| Crystal | System | Method | Remark | Result |
|---|---|---|---|---|
| diamond-cubic Ge | complex of F at an interstitial site and substitutional S, at the measured lattice, charge +1, atom: S with 4 Ge at 2.45 to 3.00 Å, part of the defect | r²SCAN ΔSCF | such values missed their lab check, which had only other elements; one k-point can split like atoms by about 0.3 eV; less sure, as charge may have moved towards the hole | S 2p core-level binding energy shift relative to substitutional S on the Ge site in charge state 0 0.64 eV; core-hole screening contribution to the S 2p binding-energy shift with respect to substitutional S_Ge with charge 0 -0.03 eV |
| amorphous Al2O3 on monolayer MoS2 | S atom (bonded to 3 Mo at 2.36 to 2.37 Å; 3.2 Å from the defect's centre; 1.5 Å into the monolayer MoS2 from the other interface) at an S vacancy (charge -1; spin moment 1 μB; 1.6 Å into the monolayer MoS2 from the interface) in a stack | HSE06 ΔSCF on HSE06+D3(BJ) geometries | atoms' shifts narrowly missed their lab check; one small model of the interface; the mean of any spin-split line | S 2p BE shift vs. the same atom without the defect -0.57 eV |